formula  case  functional  remark  result
(0001)-oriented β-Si3N4 with surface concentrations of 6.0 × 10¹⁴ NH2/cm² and 6.0 × 10¹⁴ NH/cm²  surface N atom (bonded to 2 H and 2 Si; donating 2 H bonds to N; 1.4 Å below the adsorbate-free surface's top heavy atom) beside the adsorbed product of the step N-MoF5* + NH3 → N-MoF4(NH2)* + HF (earlier: MoF6 binds at N-H and loses F as HF), surface concentration Γ = 0.67 nm⁻²  r2SCAN+rVV10  the product may have lower forms  d(N–H) 1.04 Å; smallest bond length d(N–Si) 1.81 Å; N-Si bond length (max) 1.83 Å; min. donated HB length (H···N) 1.87 Å
dehydrated amorphous SiO2 surface exposing strained silicon atoms and bearing 1.4 free OH groups per square nanometer  N atom (bonded to H and 2 C, and to Si of the surface) of intact adsorbed HNMe2, surface concentration Γ = 0.69 nm⁻²  r2SCAN+rVV10  one small patch, and a learned potential made the glass; the surface is metastable, as it has a lower form  d(N–H) 1.02 Å; d(N–C) 1.49 Å; interatomic distance of the N-Si bond (adsorbate to substrate) 1.90 Å; height along the surface normal, measured from the adsorbate-free slab's topmost heavy atom 0.3 Å